First-principles data

Cu2VTeS3 (No. 8)
functional: PBEsol+DMFT
largest local d moment surviving at long times in the paramagnet: 0.106 Bohr magnetons
largest instantaneous d-shell moment m_inst: 1.760 Bohr magnetons
quasiparticle mass renormalisation: 1.019

V2AlC MAX phase (No. 194)
functional: PBEsol+DMFT
largest local d moment surviving at long times in the paramagnet: 0.116 Bohr magnetons
largest instantaneous d-shell moment m_inst: 1.791 Bohr magnetons
quasiparticle mass renormalisation: 1.214

Ta3TiV2N6 (No. 174)
functional: PBEsol+DMFT
largest local d moment surviving at long times in the paramagnet: 0.131 Bohr magnetons
largest instantaneous d-shell moment m_inst: 1.708 Bohr magnetons
quasiparticle mass renormalisation: 1.145

FeCo2Sb (No. 139)
functional: PBEsol+DMFT
largest local d moment surviving at long times in the paramagnet: 2.411 Bohr magnetons
largest instantaneous d-shell moment m_inst: 2.629 Bohr magnetons

Co3Ag2Ru3 (No. 156), fixed Co3Ag2Cu3 cell
functional: PBEsol+DMFT
largest local d moment surviving at long times in the paramagnet: 0.725 Bohr magnetons
largest instantaneous d-shell moment m_inst: 1.656 Bohr magnetons
quasiparticle mass renormalisation: 1.704

HfTiIr2Ag2Ga2 (No. 115)
functional: PBEsol+DMFT
largest local d moment surviving at long times in the paramagnet: 0.144 Bohr magnetons
largest instantaneous d-shell moment m_inst: 1.560 Bohr magnetons
quasiparticle mass renormalisation: 1.058

TaHfWMo (No. 99)
functional: PBEsol+DMFT
largest local d moment surviving at long times in the paramagnet: 0.166 Bohr magnetons
largest instantaneous d-shell moment m_inst: 1.756 Bohr magnetons
quasiparticle mass renormalisation: 1.053

Ru2GaAl (P4/mmm)
functional: PBEsol+DMFT
largest local d moment surviving at long times in the paramagnet: 0.149 Bohr magnetons
largest instantaneous d-shell moment m_inst: 1.438 Bohr magnetons
quasiparticle mass renormalisation: 1.221

Ta5NbSi2 (No. 115)
functional: PBEsol+DMFT
largest local d moment surviving at long times in the paramagnet: 0.109 Bohr magnetons
largest instantaneous d-shell moment m_inst: 1.715 Bohr magnetons
quasiparticle mass renormalisation: 1.017

CoPt3 (C2/m), +3.6% biaxial strain in the (001) plane, other dimensions held
functional: PBEsol+DMFT
largest local d moment surviving at long times in the paramagnet: 1.884 Bohr magnetons
largest instantaneous d-shell moment m_inst: 2.016 Bohr magnetons

V2Zn5Pt (No. 21)
functional: PBEsol+DMFT
largest local d moment surviving at long times in the paramagnet: 2.309 Bohr magnetons
largest instantaneous d-shell moment m_inst: 2.903 Bohr magnetons

YRuO3 (No. 62)
functional: PBEsol+DMFT
largest local d moment surviving at long times in the paramagnet: 0.782 Bohr magnetons
largest instantaneous d-shell moment m_inst: 1.413 Bohr magnetons
quasiparticle mass renormalisation: 3.037

L12 TiCo3
functional: PBEsol+DMFT
largest local d moment surviving at long times in the paramagnet: 0.374 Bohr magnetons
largest instantaneous d-shell moment m_inst: 1.616 Bohr magnetons
quasiparticle mass renormalisation: 1.692

Hf2TiVN (No. 123), fixed Hf2TiTaN cell
functional: PBEsol+DMFT
largest local d moment surviving at long times in the paramagnet: 1.323 Bohr magnetons
largest instantaneous d-shell moment m_inst: 2.327 Bohr magnetons
quasiparticle mass renormalisation: 1.883

V4ZnGeC2 (No. 187)
functional: PBEsol+DMFT
largest local d moment surviving at long times in the paramagnet: 0.163 Bohr magnetons
largest instantaneous d-shell moment m_inst: 1.818 Bohr magnetons
quasiparticle mass renormalisation: 1.219

Nb6PtAg (No. 200)
functional: PBEsol+DMFT
largest local d moment surviving at long times in the paramagnet: 0.163 Bohr magnetons
largest instantaneous d-shell moment m_inst: 1.750 Bohr magnetons
quasiparticle mass renormalisation: 1.131

CaCo2SiSb (No. 107)
functional: PBEsol+DMFT
largest local d moment surviving at long times in the paramagnet: 0.184 Bohr magnetons
largest instantaneous d-shell moment m_inst: 1.371 Bohr magnetons
quasiparticle mass renormalisation: 1.372

AgVO3 (No. 8)
functional: PBEsol+DMFT
largest local d moment surviving at long times in the paramagnet: 0.000 Bohr magnetons
largest instantaneous d-shell moment m_inst: 1.497 Bohr magnetons

Pd4SO3 (No. 121)
functional: PBEsol+DMFT
largest local d moment surviving at long times in the paramagnet: 0.029 Bohr magnetons
largest instantaneous d-shell moment m_inst: 0.897 Bohr magnetons
quasiparticle mass renormalisation: 1.127

Co2NiIn2 (No. 160), fixed Co2NiAl2 cell
functional: PBEsol+DMFT
largest local d moment surviving at long times in the paramagnet: 0.600 Bohr magnetons
largest instantaneous d-shell moment m_inst: 1.450 Bohr magnetons
quasiparticle mass renormalisation: 1.901

Hf6NiGe2 (No. 189), +0.5% uniaxial deformation along [0001]
functional: PBEsol+DMFT
largest local d moment surviving at long times in the paramagnet: 0.039 Bohr magnetons
largest instantaneous d-shell moment m_inst: 1.075 Bohr magnetons
quasiparticle mass renormalisation: 1.017

Hf3Ti2In (No. 65)
functional: PBEsol+DMFT
largest local d moment surviving at long times in the paramagnet: 0.234 Bohr magnetons
largest instantaneous d-shell moment m_inst: 1.651 Bohr magnetons
quasiparticle mass renormalisation: 1.122

L12 Fe3Ge
functional: PBEsol+DMFT
largest local d moment surviving at long times in the paramagnet: 1.750 Bohr magnetons
largest instantaneous d-shell moment m_inst: 2.310 Bohr magnetons
quasiparticle mass renormalisation: 4.685

Ni8Li3Cu (P-3m1)
functional: PBEsol+DMFT
largest local d moment surviving at long times in the paramagnet: 0.288 Bohr magnetons
largest instantaneous d-shell moment m_inst: 1.011 Bohr magnetons
quasiparticle mass renormalisation: 2.206